gas-phase reaction Ga(CH3)3 + H2O2 → Ga(CH3)2(OOH) + CH4 / PW6B95-D3(BJ)//ωB97X-D3(BJ) (remark: the same calculation in ωB97M-V missed its lab check on activation energies) / ΔH‡ (298 K, singlet path, vs. separated reactants): 34.1 kJ mol⁻¹
gas-phase reaction SnMe3(NEtMe) → SnHMe3 + MeN=CHMe / PBE0-D3(BJ) (remark: not checked against measurements) / Δ‡H at 298 K (one step): 234.5 kJ mol⁻¹ / activation entropy ΔS‡ at T = 298 K and p = 1 bar for a single step: -6 J/(mol K)
the gas-phase reaction Be(OiPr)2 → BeH(OiPr) + Me2CO / ωB97M(2)//PBE0-D3(BJ) (remark: not checked against measurements; the saddle lies below the separated products) / Δ‡H at 298 K (one step): 160.2 kJ mol⁻¹
gas-phase reaction CH3C(CH2)NC(CH3)NCCH2 → CH3C(CH2)NCCH2 + CH2CNH / r2SCAN-D4//PBE0-D3(BJ) (remark: the same calculation in ωB97M-V missed its lab check on main-group barriers) / one-step enthalpy of activation, 298 K: 215.5 kJ mol⁻¹
gas-phase reaction Bi(OMe)3 + NH3 → Bi(NH2)(OMe)2 + MeOH / CCSD(T)//PBE0-D3(BJ) (remark: not checked against measurements; the barrier from the reactants' complex may be much higher) / apparent enthalpy barrier of the single step at 298 K, relative to infinitely separated reactants: 38.8 kJ mol⁻¹
gas-phase reaction S(NEtMe)2 → S(NHMe)(NEtMe) + C2H4 / r2SCAN-D4//PBE0-D3(BJ) (remark: not checked against measurements) / Δ‡H at 298 K (one step): 262.4 kJ mol⁻¹
gas-phase abstraction Ir(EtCp)(cod) + H → Ir(cyclo[C(CHCH3)CHCHCHCH])(cod) + H2, cod: 1,5-cyclooctadiene / PW6B95-D3(BJ)//ωB97X-D3(BJ) (remark: the same calculation in ωB97M-V missed its lab check on activation energies) / enthalpic barrier at 298 K from infinitely separated reactants along the doublet reaction path: 6.6 kJ mol⁻¹
gas-phase oxidative addition Rh(C2H4)Cp + H2O → RhH(C2H4)Cp(OH) / r2SCAN-D4//ωB97X-D3(BJ) (remark: the same calculation in ωB97M-V missed its lab check on activation energies) / ΔH‡ (298 K, singlet path, vs. separated reactants): 0.6 kJ mol⁻¹
gas-phase protolysis MoO2Cl2 + (CH3)2NNH2 → MoO2(CH3N(CH3)NH)Cl + HCl / ωB97M-V//ωB97X-D3(BJ) (remark: this method missed its lab check on activation energies) / ΔH‡ (298 K, singlet path, vs. separated reactants): 10.0 kJ mol⁻¹
gas-phase reaction AlH2(vinyl) → AlH3 + C2H2 / PBE0-D3(BJ) (remark: not checked against measurements; the saddle lies below the separated products) / Δ‡H at 298 K (one step): 181.7 kJ mol⁻¹ / activation entropy ΔS‡ at T = 298 K and p = 1 bar for a single step: -8 J/(mol K)
gas-phase reaction InH2(NEtMe) → InH3 + MeN=CHMe / PBE0-D3(BJ) (remark: not checked against measurements) / Δ‡H at 298 K (one step): 125.7 kJ mol⁻¹ / activation entropy ΔS‡ at T = 298 K and p = 1 bar for a single step: -3 J/(mol K)
the gas-phase silylation Ga(CH3)3 + SiH2Cl2 → Ga(SiHCl2)(CH3)2 + CH4 / PBE0-D3(BJ)//ωB97X-D3(BJ) (remark: not checked against measurements) / ΔH‡ (298 K, singlet path, vs. separated reactants): 112.9 kJ mol⁻¹
gas-phase reaction Al(CH3CH(CH3)O)(CH3)2 + Si(OOH)(OSiH3)3 → Al(OOSi(OSiH3)3)(CH3CH(CH3)O)(CH3) + CH4, second reactant: a molecular model of a hydroperoxide; surface modeled: silica / ωB97M-V//ωB97X-D3(BJ) (remark: not checked against measurements; another of the model's groups binds in the highest saddle, which may lie too low) / ΔH‡ (298 K, singlet path, vs. separated reactants): -32.3 kJ mol⁻¹
the gas-phase abstraction Ni(dmap)2 + H → Ni(CH3N(CH3)CH2C(CH3)O)(dmap) + H2, dmap: 1-dimethylamino-2-propoxide / ωB97M-V//ωB97X-D3(BJ) (remark: this method missed its lab check on activation energies) / enthalpic barrier at 298 K from infinitely separated reactants along the doublet reaction path: 2.5 kJ mol⁻¹
homogeneous gas reaction MoO2F2 + H → MoO2F + HF (abstraction by H) / CCSD(T)//ωB97X-D3(BJ) (remark: the same calculation in ωB97M-V missed its lab check on activation energies; its basis overbinds saddles with such heavy atoms, so the barrier is probably too low) / enthalpic barrier at 298 K from infinitely separated reactants along the doublet reaction path: 57.2 kJ mol⁻¹
gas-phase reaction ZnEtCl → ZnHCl + C2H4 / PBE0-D3(BJ) (remark: not checked against measurements) / Δ‡H at 298 K (one step): 214.8 kJ mol⁻¹ / activation entropy ΔS‡ at T = 298 K and p = 1 bar for a single step: -10 J/(mol K)
homogeneous gas-phase ligand metathesis TiBr4 + SiH3N(CH3)2 → Ti(N(CH3)2)Br3 + SiH3Br / PBE0-D3(BJ)//ωB97X-D3(BJ) (remark: not checked against measurements) / ΔH‡ (298 K, singlet path, vs. separated reactants): 33.8 kJ mol⁻¹
the gas-phase reaction Co(EtCp)2 → Co + [CH3][CH2][C]1[CH][CH][CH][CH]1[CH]1[CH][CH][CH][C]1[CH2][CH3] / r2SCAN-D4//PBE0-D3(BJ) (remark: the same calculation in ωB97M-V missed its lab check on main-group barriers; the saddle lies below the separated products; a ground state's spin is unsure; a bond opens before this saddle, over an unknown barrier; the products need a change of spin) / one-step enthalpy of activation, 298 K: 266.8 kJ mol⁻¹
gas-phase reaction Ba(dmap)2 + H2O → Ba(OH)(dmap) + Hdmap, dmap: 1-dimethylamino-2-propoxo / CCSD(T)//PBE0-D3(BJ) (remark: not checked against measurements; the saddle lies below the separated products; the reactants first form a complex; the barrier from the reactants' complex may be much higher) / apparent enthalpy barrier of the single step at 298 K, relative to infinitely separated reactants: -74.2 kJ mol⁻¹
gas-phase reaction BCl2(OEt) → BCl2(OH) + C2H4 / ωB97M-V//PBE0-D3(BJ) (remark: not checked against measurements) / Δ‡H at 298 K (one step): 249.6 kJ mol⁻¹ / single-step barrier height in Gibbs free energy at 298 K and 1 bar: 247 kJ mol⁻¹ / single-step barrier height in Gibbs free energy at 500 K and 1 bar: 246 kJ mol⁻¹ / single-step barrier height in Gibbs free energy at 700 K and 1 bar: 244 kJ mol⁻¹
gas-phase reaction Rh(MeCp)(chd) + H2 → RhH(chd) + MeCpH, chd: 1,3-cyclohexadiene / PBE0-D3(BJ) (remark: not checked against measurements; the saddle lies below the separated products; oxidative addition wasn't searched) / apparent enthalpy barrier of the single step at 298 K, relative to infinitely separated reactants: 158.0 kJ mol⁻¹ / entropic term ΔS‡ of the one-step barrier at 298 K and 1 bar, measured from separated reactants: -107 J/(mol K)
gas-phase reaction HfCl4 + SiH(OSiH3)3 → HfHCl3 + SiCl(OSiH3)3, second reactant: a molecular model of a hydride; surface modeled: silica / PBE0-D3(BJ)//ωB97X-D3(BJ) (remark: not checked against measurements; the saddle lies below the separated products; another of the model's groups binds in the highest saddle, which may lie too low) / ΔH‡ (298 K, singlet path, vs. separated reactants): 51.6 kJ mol⁻¹
the gas-phase ligand exchange WF6 + Al(CH3)3 → W(CH3)F5 + Al(CH3)2F / PW6B95-D3(BJ)//ωB97X-D3(BJ) (remark: not checked against measurements) / ΔH‡ (298 K, singlet path, vs. separated reactants): 12.3 kJ mol⁻¹
gas-phase reaction AsH2(tBu) + H2O → AsH2(OH) + isobutane / ωB97M-V//PBE0-D3(BJ) (remark: not checked against measurements; the barrier from the reactants' complex may be much higher) / apparent enthalpy barrier of the single step at 298 K, relative to infinitely separated reactants: 265.6 kJ mol⁻¹ / Gibbs free energy of activation at 298 K and 1 bar (one step, relative to separated reactants): 308 kJ mol⁻¹ / Gibbs free energy of activation at 500 K and 1 bar (one step, relative to separated reactants): 339 kJ mol⁻¹ / Gibbs free energy of activation at 700 K and 1 bar (one step, relative to separated reactants): 369 kJ mol⁻¹
gas-phase reaction SnEt4 → SnHEt3 + C2H4 / CCSD(T)//PBE0-D3(BJ) (remark: not checked against measurements) / Δ‡H at 298 K (one step): 319.1 kJ mol⁻¹
gas-phase reaction Ru(thd)2(CO)2 + H2 → RuH(thd)(CO)2 + Hthd, thd: 2,2,6,6-tetramethyl-3,5-heptanedionato / ωB97M(2)//PBE0-D3(BJ) (remark: not checked against measurements; oxidative addition wasn't searched) / apparent enthalpy barrier of the single step at 298 K, relative to infinitely separated reactants: 165.7 kJ mol⁻¹
gas-phase reaction SiMe2Cl2 + HF → SiMe2FCl + HCl / PBE0-D3(BJ) (remark: not checked against measurements; the barrier from the reactants' complex may be much higher) / apparent enthalpy barrier of the single step at 298 K, relative to infinitely separated reactants: 105.2 kJ mol⁻¹ / entropic term ΔS‡ of the one-step barrier at 298 K and 1 bar, measured from separated reactants: -141 J/(mol K)
reaction WF6(g) + Si2H6(g) → W(SiH3)F5(g) + SiH3F(g) / ωB97M-V//ωB97X-D3(BJ) (remark: not checked against measurements) / ΔH‡ (298 K, singlet path, vs. separated reactants): 192.2 kJ mol⁻¹
the gas-phase ligand exchange GeCl4 + Si2H6 → GeHCl3 + SiH3SiH2Cl / r2SCAN-D4//ωB97X-D3(BJ) (remark: not checked against measurements) / ΔH‡ (298 K, singlet path, vs. separated reactants): 158.4 kJ mol⁻¹
the gas-phase reaction BH2Br → BBr + H2 / r2SCAN-D4//PBE0-D3(BJ) (remark: the same calculation in ωB97M-V missed its lab check on main-group barriers; the program warned about an electronic state) / one-step enthalpy of activation, 298 K: 361.2 kJ mol⁻¹
homogeneous gas reaction TaF5 + H → TaF4 + HF (abstraction by H) / PW6B95-D3(BJ)//ωB97X-D3(BJ) (remark: the same calculation in ωB97M-V missed its lab check on activation energies; strong spin-orbit coupling is left out) / enthalpic barrier at 298 K from infinitely separated reactants along the doublet reaction path: 65.3 kJ mol⁻¹
gas-phase reaction GeCl3(O2CH) → GeHCl3 + CO2 / ωB97M-V//PBE0-D3(BJ) (remark: not checked against measurements) / Δ‡H at 298 K (one step): 207.1 kJ mol⁻¹ / single-step barrier height in Gibbs free energy at 298 K and 1 bar: 208 kJ mol⁻¹ / single-step barrier height in Gibbs free energy at 500 K and 1 bar: 209 kJ mol⁻¹ / single-step barrier height in Gibbs free energy at 700 K and 1 bar: 211 kJ mol⁻¹